trigonal Co3Pt4Cu5 in P3m1, no. 156, under uniaxial strain of +1.5% in the [11-20] direction
functional: HSE06 hybrid DFT
computed band gap: 0.00 eV

Sc2Pd2Pb in P4/mbm, -3% biaxial strain in the (110) plane
functional: PET-OMAD-S (machine-learned potential)
strain energy per atom: 15.53 meV/atom
average in-plane normal stress (+ tensile, − compressive): -4.567 GPa

Mg2Hf2Pt4SbAs3 in C2
functional: SevenNet-l3i5 (machine-learned potential)
mean atomic volume: 20.2 A^3/atom

triclinic C2H5PO2 in P1, no. 1, at 4 GPa
functional: PBEsol+D3(BJ)-ATM+SOC
computed E_g^dir: 4.215 eV

tetragonal CrFe5Al2 in I4/mmm, no. 139
functional: DFT (PBEsol)
formation energy from the elements: -0.18 eV per atom

face-centered cubic rhodium, -1% (110) biaxial strain
functional: SevenNet-0 (machine-learned potential)
strain energy per atom: 2.954 meV/atom
average in-plane normal stress (+ tensile, − compressive): -3.337 GPa

hexagonal Hf4Si2GeZn in P-6m2, no. 187
functional: optB88-vdW
mean atomic volume: 20.0 A^3/atom

monoclinic ZrSn2PtSe8 in P2/m, no. 10, at 2 GPa
functional: HSE06+D3
length of lattice vector a: 5.955 Å
b: 7.384 Å
cell length c: 6.521 Å
mass density: 6.692 g/cm3
⟨d_NN⟩: 2.576 Å
shortest Se nearest-neighbour distance: 2.484 Å